DFT results

formula; space group; method; result
orthorhombic GaLa3Ru3; #63; DFT-r2SCAN; "La 5d PDOS per atom integrated over occupied states 2.1; centre of gravity of the occupied La 5d states with respect to the Fermi energy -2.12 eV; La 4f PDOS per atom integrated over occupied states 0.2; centre of gravity of the occupied La 4f states with respect to the Fermi energy -1.51 eV; Ru 4d PDOS per atom integrated over occupied states 7.4; centre of gravity of the occupied Ru 4d states with respect to the Fermi energy -1.85 eV"
tetragonal InNi6Zr; #123; DFT-r2SCAN; magnetization M 0.06 Bohr magnetons per atom